First-principles data

1. Au3Ag7 (C2/m), (100) surface, 7.9 Å film: EAM (force field) E_surf 1.08 J/m2
2. Ag₄CuIn (P4/mmm, No. 123), (110) facet, d_slab = 6.3 Å: MACE-MPA-0 (machine-learned potential) E_surf 0.71 J/m2
3. In₃Ga₂P₅ (I-4m2, No. 119), (100) facet, d_slab = 6.0 Å: PBEsol E_surf 0.78 J/m2
4. monoclinic HfO2 (P21/c), (110) surface, 10.8 Å film: r2SCAN E_surf 1.60 J/m2